Within PBE0-D3(BJ), gaseous BMe3(AsH3) is found to have a dipole moment μ of 0.20 D, a highest occupied molecular orbital (HOMO) energy of -7.91 eV, a calculated HOMO-LUMO energy gap of 7.47 eV, a zero-point energy (ZPE) of 356.0 kJ/mol, a S°(298 K) of 447 J/(mol K) and a calculated harmonic wavenumber of the strongest IR absorption band of 1326 cm^-1.
Within r²SCAN, an In atom (bonded to 5 O; to 6 O without the defect; 3.67 Å from the defect) at interstitial H (charge -1; as a hydroxyl; nearest metals Ga at 2.5 Å, Ga at 2.7 Å, In at 2.7 Å, Zn at 2.7 Å and Ga at 2.8 Å) in amorphous form of InGaZnO₄ (remark: not checked against measurements; a learned potential made the glass; it may ionize in a larger cell; metals trap two of the electrons, and in HSE06 such forms are almost never as stable as charge +1; includes a lasting rearrangement of the glass; without the cell's charged background, about 0.2 eV higher per unit of positive charge; with the core hole its sign may differ) is found to have an initial-state contribution to the In 1s binding energy shift from the average over In atoms in the defect-free film of 0.01 eV and an In 1s BE shift (initial state only, same atom, defective minus pristine) of 0.22 eV.
gaseous CF3CH2OCF2CHF2⁺ (doublet, cation of: 1,1,2,2-tetrafluoroethyl 2,2,2-trifluoroethyl ether) was studied in ωB97X-D3(BJ), where its shortest distance between bonded carbon and oxygen atoms equals 1.290 Å and its length of the longest C–O bond equals 1.460 Å.
Within ωB97M-V//r²SCAN+rVV10, the etch reaction LaF3(s) + TMEDA(g) → LaF3(TMEDA)(g) (TMEDA = tetramethylethylenediamine) of LaF₃ bulk [P-3c1] (remark: only r2SCAN+rVV10 has a lab check's verdict) is found to have an overall reaction energy, normalised to the number of atoms removed of 2.87 eV.